First-principles data

[RPBE] Mn at the Σ19 (331)[1-10] symmetric tilt grain boundary in fcc Cu, 0.9 solute atoms per nm² (remark: the same calculation in r2SCAN missed its lab check): ΔE_seg of the lowest-energy segregation site vs. the most stable bulk Cu site (negative = favourable) = -0.15 eV